Crystal  System  Method  Remark  Result
otherwise clean Si(001)-2×1  reaction F* + H* → HF(g) (recombinative desorption) at the two atoms of one dimer (Si-F and Ge-H), A_cell = 2.36 nm²  r2SCAN+rVV10  -  zero-point correction to the activation barrier -0.07 eV; zero-point correction to the reaction energy (to the separated products) -0.04 eV
β-Si₃N₄(0001) with surface group densities of 6.0 nm⁻² for NH₂ and 6.0 nm⁻² for NH  etch step (*N)2SiF2 + HF(g) + MeOH(g) → (*N)SiF3 + *NH + CH3OH(g) (HF breaking the Si-N back bond, with MeOH as the proton's relay; once the site has reacted with 1 HF; the site also has a dative bond to *NH2), A_cell = 1.50 nm²  r2SCAN+rVV10  a lower adsorbed state, with the proton already passed, may exist  zero-point correction to the activation barrier (from the adsorbed state) 0.02 eV; zero-point correction to the co-adsorption energy of both molecules before reaction 0.12 eV